Computed values

When Sr3Lu2O6 (space group I4/mmm) is calculated with HSE06, the electronic permittivity is 3.46, the refractive index is 1.86, the birefringence is 0.022, the reflectance below the gap is 0.090 and the electronic polarisability is 19.3 Å³ per formula unit. We ran r²SCAN+U and HSE06 on ZnV3O8 (space group Cm) (remark: has imaginary modes) and found that its electronic permittivity is 6.05, its refractive index is 2.46, its birefringence is 0.280, its reflectance below the gap is 0.178, its electronic polarisability is 20.6 Å³ per formula unit and its highest polar longitudinal frequency is 1048 cm-1. We ran HSE06 on Cs2NaVF6 (space group C2/m) and found that its electronic permittivity is 2.24, its refractive index is 1.50, its birefringence is 0.006, its reflectance below the gap is 0.039 and its electronic polarisability is 12.0 Å³ per formula unit. When Ca3ZnGe5O14 (space group P321) is calculated with HSE06, the electronic permittivity is 3.21, the refractive index is 1.79, the birefringence is 0.003, the reflectance below the gap is 0.080 and the electronic polarisability is 28.6 Å³ per formula unit. When Y2VO4(PO4) (space group I-4m2) is calculated with HSE06, the electronic permittivity is 3.40, the refractive index is 1.84, the birefringence is 0.153, the reflectance below the gap is 0.088 and the electronic polarisability is 16.1 Å³ per formula unit. When Rb2(H3PO4)(SeO4) (space group Pc) is calculated with HSE06, the electronic permittivity is 2.26, the refractive index is 1.50, the birefringence is 0.046, the reflectance below the gap is 0.040 and the electronic polarisability is 15.4 Å³ per formula unit. We ran HSE06 on kesterite Ag2ZnSiSe4 and found that its electronic permittivity is 6.46, its refractive index is 2.54, its birefringence is 0.055, its reflectance below the gap is 0.190 and its electronic polarisability is 29.7 Å³ per formula unit. When Zr3O3N2 (space group Cmc21) is calculated with r2SCAN, the electronic permittivity is 5.44, the ionic permittivity is 13.6, the refractive index is 2.33, the birefringence is 0.131, the reflectance below the gap is 0.160 and the electronic polarisability is 16.4 Å³ per formula unit.